Simulation summary

* SrIr6SiAs3 in No. 187, neutral V_Ir defect (10-fold site), 33-atom simulation cell: HSE06 D(E) averaged from about 0.4 eV below to about 0.4 eV above E_F 0.292 states/eV per atom